{"compound": "Co2Mg3Sc4", "space_group": "#10", "method": "r2SCAN", "elastic stiffness C44 [GPa]": 36.2, "elastic stiffness C55 [GPa]": 46.2, "elastic stiffness C66 [GPa]": 27.7, "elastic stiffness C15 [GPa]": 8.0, "elastic stiffness C25 [GPa]": 3.8, "elastic stiffness C35 [GPa]": -7.9}